First-principles data

According to BEEF-vdW, TaRh (P21/m) has a lowest zone-center optical phonon frequency (negative if imaginary) of 72.93 cm-1.